DFT (PBEsol) gives tetragonal KAgF<sub>3</sub> (potassium trifluoroargentate(II)) (I4/mcm, no. 140) a lattice parameter along the a axis of 6.112 angstrom, a lattice parameter c of 8.594 angstrom, a calculated density of 4.220 g/cm^3, a ⟨d<sub>NN</sub>⟩ of 2.331 angstrom and an average bond length from K to its 12 closest atoms of 3.050 angstrom. DFT (r2SCAN) gives monoclinic scandium gallium aluminum nitride Sc<sub>4</sub>GaAl<sub>2</sub>N<sub>7</sub> (Cm, no. 8) a lattice parameter along the a axis of 13.46 angstrom, a b-axis lattice constant of 3.071 angstrom and a lattice parameter c of 7.537 angstrom. DFT (r2SCAN) predicts that monoclinic intermetallic MnFe<sub>3</sub>Ni<sub>6</sub> (P2<sub>1</sub>/m, no. 11) has a lattice parameter along the a axis of 7.863 angstrom, a b-axis lattice constant of 3.582 angstrom, a lattice parameter c of 7.973 angstrom, a calculated density of 8.500 g/cm^3, a ⟨d<sub>NN</sub>⟩ of 2.467 angstrom and a cell angle beta (conventional cell) of 90.76 degrees. DFT (r2SCAN) predicts that trigonal KBiS<sub>2</sub> (potassium bismuth sulfide) (P-3m1, no. 164) has a lattice parameter along the a axis of 4.096 angstrom, a lattice parameter c of 7.591 angstrom, a calculated density of 4.701 g/cm^3, a ⟨d<sub>NN</sub>⟩ of 2.948 angstrom and a shortest interatomic distance of 2.854 angstrom. DFT (r2SCAN) gives Te on the S site in monoclinic CdHg<sub>2</sub>SSe<sub>2</sub> (Cm, no. 8) (1 out of 6) a lattice parameter along the a axis of 7.489 angstrom, a b-axis lattice constant of 12.96 angstrom, a lattice parameter c of 7.078 angstrom, a doped-site bond distance d<sub>avg</sub>, averaged over the 4 nearest neighbours of 2.788 angstrom and a relative change in volume per atom of 1.862 %. DFT (r2SCAN) predicts that orthorhombic intermetallic Sr<sub>2</sub>Ga<sub>3</sub> (Fdd2, no. 43) has a lattice parameter along the a axis of 10.48 angstrom, a b-axis lattice constant of 15.80 angstrom and a lattice parameter c of 6.330 angstrom. DFT (r2SCAN) predicts that Ge substituting for Ta in KTaO3 (Pm-3m) (1 in 7) has a lattice parameter along the a axis of 3.970 angstrom, a doped-site bond distance d<sub>avg</sub>, averaged over the 6 nearest neighbours of 1.930 angstrom and a relative change in volume per atom of -1.956 %. DFT (r2SCAN) predicts that tetragonal intermetallic BaCa<sub>4</sub>Zn (P4/mmm, no. 123) has a lattice parameter along the a axis of 3.838 angstrom, a lattice parameter c of 16.12 angstrom, a calculated density of 2.539 g/cm^3, a ⟨d<sub>NN</sub>⟩ of 3.530 angstrom and a shortest interatomic distance of 3.223 angstrom. DFT (r2SCAN) predicts that trigonal mercury zinc selenide Hg<sub>2</sub>ZnSe<sub>3</sub> (P3m1, no. 156) has a lattice parameter along the a axis of 4.235 angstrom and a lattice parameter c of 10.49 angstrom. hybrid DFT (HSE06) gives orthorhombic Cu<sub>2</sub>O (cuprous oxide) (Cmcm, no. 63) a lattice parameter along the a axis of 3.703 angstrom, a b-axis lattice constant of 7.615 angstrom, a lattice parameter c of 5.982 angstrom, a calculated density of 5.635 g/cm^3, a ⟨d<sub>NN</sub>⟩ of 1.859 angstrom and a shortest interatomic distance of 1.856 angstrom. In the lab, Cu2O (phase not stated) shows a density of 6 g/cm³ (cubic crystals). hybrid DFT (HSE06) gives rhombohedral perovskite lanthanum aluminate a lattice parameter along the a axis of 5.359 angstrom, a lattice parameter c of 13.07 angstrom, a calculated density of 6.559 g/cm^3, a ⟨d<sub>NN</sub>⟩ of 2.019 angstrom and an average bond length from Al to its 6 closest atoms of 1.901 angstrom. Experimentally, it has a = 3.78 Å (perovskite) and a density of 6.51 g/cm³ (pseudocubic perovskite, single crystal, 298 K). DFT (r2SCAN) predicts that Ir on the Cr site in C11b Cr<sub>2</sub>Al (1 out of 18) has a lattice parameter along the a axis of 2.922 angstrom, a lattice parameter c of 8.724 angstrom, a doped-site bond distance d<sub>avg</sub>, averaged over the 4 nearest neighbours of 2.507 angstrom and a relative change in volume per atom of 0.557 %. DFT (r2SCAN) gives monoclinic strontium silver rhodium fluoride SrAg<sub>2</sub>RhF<sub>8</sub> (P2/m, no. 10) a lattice parameter along the a axis of 4.326 angstrom, a b-axis lattice constant of 7.298 angstrom and a lattice parameter c of 5.443 angstrom. DFT (r2SCAN) gives Sb on the Hg site in cubic HgTe (mercury telluride) (F-43m, no. 216) (x_Sb = 12.5%) a lattice parameter along the a axis of 6.665 angstrom, a doped-site bond distance d<sub>avg</sub>, averaged over the 4 nearest neighbours of 3.003 angstrom and a relative change in volume per atom of 4.024 %. DFT (PBEsol) gives rhombohedral ordered Sn<sub>0.2</sub>Ge<sub>0.8</sub>S<sub>0.2</sub>Se<sub>0.8</sub> (R3m, no. 160) a lattice parameter along the a axis of 3.939 angstrom and a lattice parameter c of 49.77 angstrom. DFT (r2SCAN) gives Zr3Ti5Si8 (Pm) a lattice parameter along the a axis of 6.707 angstrom, a b-axis lattice constant of 3.697 angstrom, a lattice parameter c of 10.26 angstrom and a cell angle beta (conventional cell) of 90.41 degrees. DFT (r2SCAN) gives orthorhombic GaAl<sub>2</sub>PAs<sub>2</sub> (Immm, no. 71) a lattice parameter along the a axis of 3.628 angstrom, a b-axis lattice constant of 5.194 angstrom, a lattice parameter c of 11.29 angstrom, a calculated density of 4.753 g/cm^3, a ⟨d<sub>NN</sub>⟩ of 2.557 angstrom and a shortest interatomic distance of 2.512 angstrom. DFT (r2SCAN) predicts that orthorhombic tantalum molybdenum silicide TaMoSi (Ima2, no. 46) has a lattice parameter along the a axis of 5.009 angstrom, a b-axis lattice constant of 6.047 angstrom, a lattice parameter c of 6.039 angstrom, a calculated density of 11.08 g/cm^3, a ⟨d<sub>NN</sub>⟩ of 2.558 angstrom and a shortest interatomic distance of 2.504 angstrom. hybrid DFT (HSE06) predicts that orthorhombic ordered Mg<sub>0.5</sub>Zn<sub>0.5</sub>Se (Pna2<sub>1</sub>, no. 33) has a lattice parameter along the a axis of 7.139 angstrom, a b-axis lattice constant of 8.265 angstrom, a lattice parameter c of 6.719 angstrom, a calculated density of 4.149 g/cm^3, a ⟨d<sub>NN</sub>⟩ of 2.496 angstrom and a shortest interatomic distance of 2.470 angstrom. DFT (r2SCAN) predicts that Pb on the Y site in M-yttrium niobate (1 out of 4) has a lattice parameter along the a axis of 7.079 angstrom, a b-axis lattice constant of 11.07 angstrom, a lattice parameter c of 5.096 angstrom, a doped-site bond distance d<sub>avg</sub>, averaged over the 8 nearest neighbours of 2.427 angstrom and a relative change in volume per atom of 1.555 %. DFT (r2SCAN) gives monoclinic rubidium platinum phosphide Rb<sub>4</sub>PtP<sub>2</sub> (C2/m, no. 12) a lattice parameter along the a axis of 10.07 angstrom, a b-axis lattice constant of 5.816 angstrom, a lattice parameter c of 9.669 angstrom, a calculated density of 3.743 g/cm^3, a ⟨d<sub>NN</sub>⟩ of 2.954 angstrom and a nearest-neighbor distance averaged over P atoms of 2.238 angstrom. DFT (r2SCAN) predicts that monoclinic Ba<sub>2</sub>P<sub>7</sub>I (P2<sub>1</sub>/m, no. 11) has a lattice parameter along the a axis of 6.429 angstrom, a b-axis lattice constant of 7.011 angstrom and a lattice parameter c of 12.17 angstrom. DFT (r2SCAN) predicts that Fe substituting for Sn in Zn2SnSiN4 (I-4) (1 in 5) has a lattice parameter along the a axis of 4.556 angstrom, a lattice parameter c of 8.920 angstrom, a doped-site bond distance d<sub>avg</sub>, averaged over the 4 nearest neighbours of 1.922 angstrom and a relative change in volume per atom of -1.578 %. DFT (r2SCAN) gives Ge on the In site (site 2 of 2) in rhombohedral InBP<sub>2</sub> (R3m, no. 160) (1 out of 8) a lattice parameter along the a axis of 3.636 angstrom, a lattice parameter c of 37.66 angstrom, a doped-site bond distance d<sub>avg</sub>, averaged over the 4 nearest neighbours of 2.388 angstrom and a relative change in volume per atom of -1.642 %.